DFT results

With PBEsol, we obtain for NaTaO₃ (sodium tantalate) (R3c, rhombohedral) (remark: without LO-TO splitting) a highest Γ-point phonon frequency of 938 1/cm.
With GW (G0W0 from PBE), we obtain for cubic indium phosphide (F4̄3m, cubic) a calculated band gap E_g of 1.37 eV. In experiments on it, the band gap is 1.41 eV.
With LDA, we obtain for Cr₃Co₃Ir₂ (P6̄m2, hexagonal) (biaxial ε_∥ = -0.8%, (0001) plane) a density of states within about 0.2 eV of the Fermi energy of 1.027 states/eV per atom, an E_strain of 3.107 meV per atom and an average of the two in-plane principal stresses (tension taken as positive) of -5.565 GPa.
Calculations on CrGe₂S₃ (Immm, orthorhombic) (uniaxial strain ε = +1.2% along [001]) with PBEsol yield a density of states within about 0.2 eV of the Fermi energy of 0.263 states/eV per atom, a spin polarization P close to the Fermi level of 99.30 %, a maximum site-projected spin moment of 3.495 μ_B, an E_strain of 0.536 meV per atom and a uniaxial tensile stress (negative in compression) of 0.890 GPa.
Calculations on Bi2InSbTe6 (R3m) with LDA yield an enthalpy of formation of -0.21 eV/atom.
With PET-OMat-S (machine-learned potential), we obtain for TiMoN₂ (P3m1, trigonal) a cell volume per atom of 12.1 Å^3/atom.
Calculations on Ni₂AuAg (Pmm2, orthorhombic) (uniaxial strain ε = -1% along [100]) with PBEsol yield an a of 2.689 angstrom, a lattice parameter b of 4.329 angstrom, a lattice parameter c of 4.729 angstrom, a ρ_calc of 12.73 g/cm3, an average nearest-neighbor distance of 2.662 angstrom and a shortest Ag–neighbor distance in the first coordination shell of 2.682 angstrom.
Calculations on HfZr2N3 (I4/mmm) (-1.6% uniaxial strain along [001]) with PBEsol yield a mean lateral strain ε_lat of 0.271 %.
With PBEsol, we obtain for ordered Cd₀.₇₅Zn₀.₂₅Se (P3m1, trigonal) (biaxial ε_∥ = -0.75%, (0001) plane) an a of 4.185 angstrom, a lattice parameter c of 13.99 angstrom, a ρ_calc of 5.625 g/cm3, an average nearest-neighbor distance of 2.557 angstrom, a shortest Zn–neighbor distance in the first coordination shell of 2.444 angstrom and a longest Zn bond length in the first coordination shell of 2.518 angstrom.
Calculations on Cd3Zn2Se5 (R3m) (+1% biaxial strain in the (11-20) plane) with r2SCAN yield a m_e* of 0.10 m_e.
With PBE, we obtain for ordered Mg₀.₅Cd₀.₅HfO₃ (R3, rhombohedral) (shear strain of +1.12% between the [0001] and [112̄0] directions) a calculated minimum vertical band gap of 3.579 eV.
Calculations on InSbSe₂Te (R3m, rhombohedral) (biaxial ε_∥ = +2%, (0001) plane) with PBE+D3(BJ) yield an E_strain of 5.276 meV per atom and an average of the two in-plane principal stresses (tension taken as positive) of 1.502 GPa.
Calculations on ScYAl₂N₄ (P2/m, monoclinic) with PBEsol yield an enthalpy of formation of -1.51 eV/atom.
Calculations on LiCdBi (F4̄3m, cubic) with PBEsol (remark: without LO-TO splitting) yield a highest Γ-point phonon frequency of 223 1/cm.
With PBE, we obtain for LuNbC₂ (R3̄m, rhombohedral) an enthalpy of formation of -0.60 eV/atom.
With PBEsol, we obtain for PbSiGe2 (P3m1) (remark: doubtful: it includes the strain energy of another functional's geometry) an enthalpy of formation of 0.25 eV/atom.
Calculations on ScBiMn₂O₆ (R3, rhombohedral) with PBE yield a maximum site-projected spin moment of 3.470 μ_B.
Calculations on a two-dimensional (2D) nanosheet of SiP (silicon phosphide) (biaxial in-plane strain ε = +2%) with PBEsol yield a hole effective mass (harmonic mean over directions) of 1.475 m_e, an E_strain of 7.675 meV per atom and a mean normal membrane stress (tension positive) of 2.030 N/m.
Calculations on BiSb (bismuth antimonide) (R3m, rhombohedral) (biaxial ε_∥ = +4.5%, (112̄0) plane) with PBE+D3(BJ) yield an E_strain of 28.96 meV per atom and an average of the two in-plane principal stresses (tension taken as positive) of 2.900 GPa.
With PBEsol, we obtain for a two-dimensional (2D) nanosheet of ordered ZrPCl₀.₅Br₀.₅ an enthalpy of formation of -1.15 eV/atom.
Calculations on Hg₂MgSTe₂ (Imm2, orthorhombic) with SevenNet-0 (machine-learned potential) yield an enthalpy of formation of -0.46 eV/atom.
Calculations on MoSnS₃Se (Pm, monoclinic) with rVV10 yield a density of states within about 0.2 eV of the Fermi energy of 0.447 states/eV per atom.
With MACE-MPA-0 (machine-learned potential), we obtain for wurtzite zinc selenide (+1.6% strain along the [0001] axis, no transverse cell relaxation) an E_strain of 2.042 meV per atom and a uniaxial tensile stress (negative in compression) of 1.689 GPa.
Calculations on ordered Ge₀.₂₅Si₀.₇₅C (P3m1, trigonal) (biaxial ε_∥ = -1.5%, (0001) plane) with PBEsol yield a calculated band gap E_g of 1.78 eV.